Simulation summary

formula	space group	case	method	remark	result
trigonal WSn₃S₂Se₆	No. 156	-	revTPSS	-	calculated energy gap 0.0 eV
Ti2SbBi	R-3m	-	rSCAN	-	density of electronic states g(E) within roughly 0.2 eV on either side of the Fermi level 0.884 states/eV per atom; mean Fermi velocity ⟨v_F⟩ 2.361 10⁵ m/s
tetragonal MnFe₂CoNi intermetallic	No. 99	-	GGA-PBEsol	doubtful	calculated energy gap 0.0 eV
SbNS2F6	C2/m	at 2 GPa	HSE06+D3	-	calculated E_g^dir 3.530 eV
tetragonal Ti₇Ni intermetallic	No. 139	-	GGA-PBEsol	-	density of electronic states g(E) within roughly 0.2 eV on either side of the Fermi level 1.710 states/eV per atom
Ca4Ga3Ge	Pmm2	-	r²SCAN	-	mean atomic volume 26 Å³ per atom
monoclinic NaAuTe₂ (sodium gold telluride)	No. 12	+1% biaxial strain parallel to (001)	r²SCAN	-	lattice constant a 10.16 Å; b lattice parameter 4.130 Å; density 6.170 g/cm³; mean nearest-neighbour distance 2.834 Å; shortest Au–neighbor distance in the first coordination shell 2.694 Å; maximum first-shell bond length around gold 2.694 Å
orthorhombic Li₂SnO₃ (lithium tin oxide)	No. 36	-	HSE06@PBE	-	calculated energy gap 3.7 eV
hexagonal TiFeIr₆ intermetallic	No. 187	-	WC	not the ground state	density of electronic states g(E) within roughly 0.2 eV on either side of the Fermi level 0.809 states/eV per atom; DOS spin polarization near E_F 32.11 %; largest on-site spin moment 2.217 μB
trigonal AuNiIn₂ intermetallic	No. 156	-	LDA	-	density of electronic states g(E) within roughly 0.2 eV on either side of the Fermi level 0.494 states/eV per atom; mean Fermi velocity ⟨v_F⟩ 5.599 10⁵ m/s
TiTa2CrN4	R3m	-	PET-OMat-S (machine-learned potential)	-	E_f -1.0 eV per atom
rutile VO₂	No. 136	uniaxial strain ∥ [110]: -2.25%, transverse dimensions constant	r²SCAN	-	mean nearest-neighbour distance 1.893 Å; shortest O–neighbor distance in the first coordination shell 1.880 Å; maximum first-shell bond length around oxygen 1.924 Å